Crystal	Space group	Case	Method	Remark	Result
corundum (alumina)	-	Al-site Hf complexed with Al-site Zr, charge -1, spin 1/2, about C1 symmetry, nucleus: O with 2 Al at 1.74 to 1.84 Å, 1 Hf at 2.07 Å and 1 Zr at 2.14 Å, 2.14 Å from the atom with the most spin	HSE06	-	isotropic ¹⁷O hyperfine coupling a 1.12 MHz; axial ¹⁷O hyperfine coupling b (A∥ = a + 2b) -3.70 MHz; quadrupole coupling eQVzz/h of ¹⁷O -2.11 MHz; field-gradient asymmetry η 0.58; net spin on the atom (in its Voronoi cell) 0.049 electrons; net p spin on the atom (in its PAW sphere) 0.013 electrons
monoclinic HfO2	P21/c	Ca on Hf's site next to N on O's site, charge 0, spin 1/2, on the O site with 3 Hf at a mean 2.08 Å, about C1 symmetry, nucleus: O with 3 Hf at 2.02 to 2.12 Å, 2.61 Å from the atom with the most spin	HSE06	-	isotropic ¹⁷O hyperfine coupling a -4.38 MHz; axial ¹⁷O hyperfine coupling b (A∥ = a + 2b) -2.70 MHz; quadrupole coupling eQVzz/h of ¹⁷O 0.74 MHz; field-gradient asymmetry η 0.51; net spin on the atom (in its Voronoi cell) 0.015 electrons; net s spin on the atom (in its PAW sphere) 0.001 electrons
baddeleyite (zirconia)	-	Zr-site Mo, charge -1, spin 3/2, about C1 symmetry, nucleus: O with 2 Zr at 2.04 to 2.12 Å and 1 Mo at 2.12 Å, 2.12 Å from the atom with the most spin	HSE06	-	isotropic ¹⁷O hyperfine coupling a 2.40 MHz; axial ¹⁷O hyperfine coupling b (A∥ = a + 2b) 1.23 MHz; quadrupole coupling eQVzz/h of ¹⁷O -2.08 MHz; field-gradient asymmetry η 0.36; net spin on the atom (in its Voronoi cell) 0.066 electrons; net s spin on the atom (in its PAW sphere) -0.001 electrons
zinc oxide (ZnO)	-	Zn-site Ag complexed with a vacant O site, charge +2, spin 1/2, about Cs symmetry, nucleus: O with 4 Zn at 1.90 to 2.08 Å, 3.02 Å from the atom with the most spin	PBEsol on HSE06 geometries	-	isotropic ¹⁷O hyperfine coupling a -14.3 MHz; axial ¹⁷O hyperfine coupling b (A∥ = a + 2b) -2.04 MHz; quadrupole coupling eQVzz/h of ¹⁷O -0.91 MHz; net spin on the atom (in its Voronoi cell) 0.015 electrons
ZrSiO4	I41/amd	vacancy of O next to a vacancy of O, charge -3, spin 1/2, about C1 symmetry, nucleus: O with 1 Si at 1.62 Å and 2 Zr at 2.11 to 2.28 Å, 2.28 Å from the atom with the most spin	DD-PBE0 on HSE06 geometries	-	isotropic ¹⁷O hyperfine coupling a -5.10 MHz; axial ¹⁷O hyperfine coupling b (A∥ = a + 2b) -3.83 MHz; quadrupole coupling eQVzz/h of ¹⁷O -3.16 MHz; net spin on the atom (in its Voronoi cell) 0.040 electrons
ordered Hf0.5Zr0.5O2	Pc, #7	Hf-site La complexed with Hf-site W, polar orthorhombic phase, Hf and Zr in alternate (001) planes, charge -2, spin 3/2, about C1 symmetry, nucleus: O with 1 W at 2.08 Å, 2 Zr at 2.10 to 2.14 Å and 1 La at 2.29 Å, 2.08 Å from the atom with the most spin	DD-PBE0 on HSE06 geometries	-	isotropic ¹⁷O hyperfine coupling a 1.06 MHz; axial ¹⁷O hyperfine coupling b (A∥ = a + 2b) 1.54 MHz; quadrupole coupling eQVzz/h of ¹⁷O 2.41 MHz; net spin on the atom (in its Voronoi cell) 0.089 electrons
low quartz (silica)	-	Si-site Tc, charge +1, spin 1, about C2 symmetry, nucleus: O with 1 Si at 1.67 Å and 1 Tc at 1.80 Å, 1.8 Å from the atom with the most spin, mean of 2 alike	HSE06	-	isotropic ¹⁷O hyperfine coupling a -7.12 MHz; axial ¹⁷O hyperfine coupling b (A∥ = a + 2b) 7.28 MHz; quadrupole coupling eQVzz/h of ¹⁷O -5.47 MHz; field-gradient asymmetry η 0.20; net spin on the atom (in its Voronoi cell) 0.152 electrons; net s spin on the atom (in its PAW sphere) 0.002 electrons
β-Ga2O3	C2/m	Li on Ga's site next to S on O's site, charge +1, spin 1/2, on the Ga site with 4 O at a mean 1.84 Å and the O site with 3 Ga at a mean 1.91 Å, about C1 symmetry, nucleus: O with 1 Li at 1.79 Å and 2 Ga at 1.79 to 1.84 Å, 2.78 Å from the atom with the most spin	PBEsol on HSE06 geometries	this charge is never the stable one	isotropic ¹⁷O hyperfine coupling a -8.25 MHz; axial ¹⁷O hyperfine coupling b (A∥ = a + 2b) -8.56 MHz; quadrupole coupling eQVzz/h of ¹⁷O -5.43 MHz; net spin on the atom (in its Voronoi cell) 0.055 electrons